DFT results

Compound  Space group  System  Functional  Remark  Result
V₂InGe  P4/mmm, No. 123  -  PBEsol  -  DOS within ~0.2 eV of E_F 0.748 states/eV per atom; mean carrier speed at the Fermi energy 3.705 10⁵ m/s
Nb₃PbC  Cmcm, No. 63  on the lattice of Nb3SnC  LDA  -  DOS within ~0.2 eV of E_F 0.615 states/eV per atom
LiYbCd  P-6m2, No. 187  -  r²SCAN-L  -  DOS within ~0.2 eV of E_F 0.718 states/eV per atom
Sm₃InO  Pm-3m, No. 221  -  BEEF-vdW  -  DOS within ~0.2 eV of E_F 4.191 states/eV per atom; spin polarization P close to the Fermi level 77.56 %; largest local spin magnetic moment μ_spin 5.577 μ_B
Zr₃Te₂  I4/mmm, No. 139  -1.5% biaxial strain in the (001) plane  MS-PBEl  -  DOS within ~0.2 eV of E_F 0.536 states/eV per atom
NbW2S4Se2  P-3m1  -  LDA  -  DOS within ~0.2 eV of E_F 0.461 states/eV per atom
Au₂In₂Bi  P3m1, No. 156  -  LDA  -  DOS within ~0.2 eV of E_F 0.421 states/eV per atom
WAl8  I4/mmm  -1% biaxial strain in the (001) plane  PBEsol  -  DOS within ~0.2 eV of E_F 0.497 states/eV per atom; E(ε) − E(0) 1.850 meV/atom; mean in-plane normal stress in the tension-positive convention -1.902 GPa
Sr₂MnReO₆  Fm-3m, No. 225  -  PBEsol  doubtful  DOS within ~0.2 eV of E_F 0.360 states/eV per atom; spin polarization P close to the Fermi level -13.27 %; largest local spin magnetic moment μ_spin 2.941 μ_B
Hf₄AuGeC₂  P-6m2, No. 187  -3% biaxial strain in the (0001) plane  PBEsol  -  DOS within ~0.2 eV of E_F 0.486 states/eV per atom; E(ε) − E(0) 29.39 meV/atom; mean in-plane normal stress in the tension-positive convention -9.989 GPa
CuClI  P-1, No. 2  +1.5% uniaxial strain along [100], other dimensions held  rev-vdW-DF2  -  DOS within ~0.2 eV of E_F 0.576 states/eV per atom
Fe3Pt2Pd5  P4/mmm  -  LDA  -  DOS within ~0.2 eV of E_F 0.892 states/eV per atom; spin polarization P close to the Fermi level -32.10 %; largest local spin magnetic moment μ_spin 2.938 μ_B
Ag2CuSn2  C2/m  -  PBEsol  -  DOS within ~0.2 eV of E_F 0.342 states/eV per atom
Hf₃Zr₃PtSb₂  P-62m, No. 189  -  HSE06  -  DOS within ~0.2 eV of E_F 0.442 states/eV per atom
SrIrNi  Imma, No. 74  -  PBEsol  -  DOS within ~0.2 eV of E_F 0.714 states/eV per atom; Hill-averaged shear modulus G_H 53.74 GPa; Hill Young's modulus E_H 141.3 GPa; ν_H 0.314; longitudinal acoustic velocity (polycrystalline average) 4.287 km/s; transverse acoustic velocity v_T in polycrystalline form 2.231 km/s
Co₃CuAl₃  R3m, No. 160  +3% uniaxial strain along [0001]  LDA  -  DOS within ~0.2 eV of E_F 0.782 states/eV per atom; spin polarization P close to the Fermi level -36.17 %; largest local spin magnetic moment μ_spin 1.566 μ_B